First-principles data

Formula	Symmetry	System	Method	Result
CaCO	I4mm	-	DFT (PBEsol)	cell volume per atom 13.2 Å³ per atom
MoSiAs	P4/nmm	substitutional aluminum impurity at the silicon site (AlSi), 1/8 substitution	MS2	DOS near EF (about ±0.4 eV) 0.504 states/eV per atom
Sn₃TeSSe₄	-	2D sheet	SCAN	theoretical band-gap energy 0.34 eV
NiTiZr₂Si₄	Pm	-	DFT (PBEsol)	bulk modulus K 146 GPa